{"formula": "RuCoAl4", "sg": "R-3m", "case": "(11-20) surface, 8.1 Å film", "xc": "DFT (PBEsol)", "E_vac − E_F [eV]": 4.5}